First-principles data

Formula, System, Method, Remark, Shortest interatomic distance from In [Å]
interstitial In in densified vitreous SiO2, "net charge 0, mean of per-cell minimum-energy sites", r²SCAN, this method missed its lab check; the glass is a bond-switching model, 2.77